Computed values

With HSE06 hybrid DFT, we obtain for MgScAu2 in Fm-3m a formation energy per atom of -0.8 eV per atom.
Calculations on Nb4CN3 in Pm with DFT-LDA yield a formation energy per atom of -1.2 eV per atom.
With r2SCAN meta-GGA, we obtain for FrYTe2 in P63/mmc a formation energy per atom of -1.6 eV per atom.
Calculations on AlSc3GaN5 in R3m with PET-OMat-S (machine-learned potential) yield a formation energy per atom of -1.4 eV per atom.
With r2SCAN+SOC, we obtain for LaAgTe in P4/nmm (remark: doubtful: it includes the strain energy of another functional's geometry) a formation energy per atom of -1.0 eV per atom.
Calculations on CdMg2Zn2Se5 in R3m with r2SCAN meta-GGA yield a formation energy per atom of -1.1 eV per atom.
With TM, we obtain for K2Na2TiTe4 in C222 (remark: doubtful: it includes the strain energy of another functional's geometry) a formation energy per atom of -0.9 eV per atom.
With PET-MAD-S 1.6 (machine-learned potential), we obtain for RbKInF5 in Pmmm a formation energy per atom of -2.9 eV per atom.
Calculations on Au4SnPbSb4 in C2/m with HSE06 hybrid DFT yield a formation energy per atom of 0.0 eV per atom.
With r2SCAN meta-GGA, we obtain for AuAlS2 in P63/mmc a formation energy per atom of -0.9 eV per atom.
With DFT-LDA, we obtain for CuNiSn4 in P4/mmm a formation energy per atom of 0.0 eV per atom.
With AM05, we obtain for CoFe3Cu in P2/m (remark: doubtful: it includes the strain energy of another functional's geometry) a formation energy per atom of 0.1 eV per atom.
With r2SCAN meta-GGA, we obtain for BaZnGa in Imm2 a formation energy per atom of -0.4 eV per atom.
With MS2, we obtain for SrMg2Cu2 in I4/mmm (remark: doubtful: it includes the strain energy of another functional's geometry) a formation energy per atom of 0.0 eV per atom.
With r2SCAN-L, we obtain for Rh4NiIrAl6 in I4/mmm a formation energy per atom of -1.0 eV per atom.
With r2SCAN meta-GGA, we obtain for TiMoSi2 in Immm a formation energy per atom of -0.3 eV per atom.
Calculations on SrGe2Br6 in C2/m with HSE06 hybrid DFT (remark: doubtful: it includes the strain energy of another functional's geometry) yield a formation energy per atom of -1.2 eV per atom.
Calculations on CsRb2PF6 in R3 with revTPSS (remark: doubtful: it includes the strain energy of another functional's geometry) yield a formation energy per atom of -2.5 eV per atom.
Calculations on CaZnO2 in P4/mmm with HSE06 hybrid DFT yield a formation energy per atom of -2.0 eV per atom.
With HSE06 hybrid DFT, we obtain for Y2Pt3Si in R-3m a formation energy per atom of -1.3 eV per atom.
With DFT (PBEsol), we obtain for Ta3Au2 in I4/mmm a formation energy per atom of -0.2 eV per atom.
With DFT-LDA, we obtain for Ca4BiSe2I in I4/mmm a formation energy per atom of -1.7 eV per atom.
Calculations on TiNbCN in Pmm2 with RPA@r2SCAN yield a formation energy per atom of -0.7 eV per atom.
With DFT-LDA, we obtain for ordered In0.5Ga0.25Al0.25P0.75As0.25 in Cm (remark: doubtful: it includes the strain energy of another functional's geometry) a formation energy per atom of -0.3 eV per atom.